baddeleyite-type hafnium(IV) oxide, oxygen-site selenium, O site with 4 Hf ligands, mean bond length 2.20 Å, net spin moment 1 μB when the charge is +5 and 0 μB when it is +4 by HSE (remark: it has rearranged away from the named sites; one charge is never the lowest (negative U); an unsure charge correction; the host also self-traps holes; such barriers missed their lab check, and real ones can be far lower) => classical h⁺ capture barrier (CCD curve crossing, q_initial = +4) 0.19 eV, Marcus activation energy for hole capture by the defect in charge state +4 0.19 eV